First-principles data

GaInZnO4 in R3m, Li interstitial (Li_i), modeled as ordered, net charge +1 per defect, ignoring phonon scattering by free carriers, mean over all directions by HSE06 (partly with r²SCAN force constants) + T-matrix and Boltzmann transport (remark: the same calculation in r2SCAN missed its lab check on dopants that give free carriers; the defect's scattering is probably a little low; the real, disordered material conducts heat much less well) => threshold defect concentration (lowering the lattice thermal conductivity at 300 K by 10%) 7.6e+19 cm⁻³
gas-phase dissociation SbH2(OMe)⁻ → SbH(OMe)⁻ + H by ωB97M-V//ωB97X-D3(BJ) (remark: not checked against measurements) => dissociation energy at 0 K 1.51 eV
Mg and Ta co-doped wurtzite AlN (16.7% and 8.33% of cation sites, respectively), (0001) film, equibiaxial strain +2%, one SQS realization (Al36Mg8Ta4N48), lowest unconstrained path found for polarization switching in 48 f.u. by DFT-r2SCAN (remark: not checked against measurements) => switching barrier 70.4 meV per formula unit
absorbed moisture (a single H2O, molecular or as two -OH groups) in amorphous indium-gallium-zinc oxide with a metal atom ratio of 1:4:1, at a site beside a void where it rests at charge 0 as a whole molecule, with O bonded to In at 2.31 Å, Fermi level at the conduction band minimum, against water vapour by DFT-r2SCAN (remark: a learned potential made the glass; not checked against measurements, and a related check on crystals missed; without dispersion; one site in one model) => formation energy (charge 0) -0.36 eV
clean Si(001)-2×1, strained by −3.0% in its plane, reaction Si2H6(g) → SiH3* + SiH3* (dissociative adsorption; the two halves go to facing atoms of two dimer rows) at whichever two nearby dimer atoms give the lowest path (bare Si and bare Si), 2.22 nm² cell by transition-state theory on rev-vdW-DF2//r²SCAN+rVV10 (remark: r2SCAN+rVV10 missed its lab check on barriers; a state with two lone dangling bonds may have a lower, spin-polarized form) => log10 of the rate constant of crossing the barrier in s⁻¹ (from the adsorbed state, 800 °C) 9.7, log10 of the rate constant of crossing the barrier in s⁻¹ (from the adsorbed state, 1000 °C) 10.1
hydroxylated β-Ga2O3(010), with 5.8 terminal OH and 5.8 bridging OH per nm², adsorbed product of the step (O)2GaEt* + H2O → (O)2Ga(OH)* + C2H6 (earlier: GaEt3 binds at O-H and loses Et as C2H6, then the grafted group loses Et as C2H6 to another O-H), coverage 0.73 per nm² by r²SCAN on r²SCAN+rVV10 geometries (remark: the product may have lower forms) => shift of the vacuum level by the adsorbate (relative to the adsorbate-free surface) 0.26 eV
reaction RuH2(PF3)4(g) + O3(g) → Ru(s) + 4 PF3(g) + O2(g) + H2O(g) by ωB97M-V with measured sublimation enthalpies (remark: this method missed its lab check) => reaction enthalpy at 298 K -2.47 eV
OH-terminated amorphous SiO2 (4.1 OH nm⁻²), reaction Ru(dmbd)(CO)3 → Ru(dmbd)(CO)2* + CO (Ru(dmbd)(CO)3 = tricarbonyl(2,3-dimethylbutadiene)ruthenium) at a full inhibitor layer of (dimethylamino)trimethylsilane (bound by SiMe3(NMe2) + H* → SiC3H9* + C2H7N; 2.8 per nm²), less one molecule per cell,, slab cell with a surface area of 1.45 nm² by rev-vdW-DF2//r²SCAN+rVV10 (remark: not checked against measurements; from a constrained structure, not a true saddle; one patch of a glass that a learned potential made; the constraint may raise the top; the slab has a lower form; the true top may be higher) => transition-state energy (relative to the separated reactants) 2.35 eV, activation barrier (from the adsorbed state) 2.92 eV
AlNi in Pm-3m, uniaxial tension along [111] superimposed on a constant hydrostatic tensile stress of 2 GPa, other stress components relaxed, stress and strain relative to the hydrostatic state by DFT-r2SCAN => lowest phonon frequency (over a small supercell's wavevectors without the translations, negative if imaginary, at 10% tensile strain) 1.32 THz
acetone adsorbed on W(110), with half a layer of O in threefold hollows (2×1), associative (non-dissociative) adsorption at 0.88 nm⁻² by r²SCAN+rVV10 => deformation energy of the surface 0.11 eV, deformation energy of the adsorbate 0.16 eV, interaction energy of the deformed adsorbate and surface -1.52 eV, nonlocal dispersion term of the adsorption energy -0.40 eV
Ta monovacancy in a-Ta36Si14N50, arithmetic mean over sites by PBEsol on r²SCAN geometries (remark: not checked against measurements; a learned potential made the glass; only 1 site gave a value; sites were chosen for an easy hop of the host's atom) => formation energy (against bulk Ta) 2.56 eV
N(CH3)3* → CH3N(CH2)CH3* + H* on Rh(111) by r²SCAN+rVV10//rev-vdW-DF2 (remark: the same calculation in rev-vdW-DF2 missed its lab check; the slab's lower magnetic state isn't used) => activation barrier from the adsorbed reactant 0.68 eV, energy of the transition state relative to the gas-phase reactant -0.91 eV